Simulation summary

r²SCAN+D4 gives ordered GeSe0.25S0.75 (P-1, no. 2) a calculated band gap of 1.3 eV.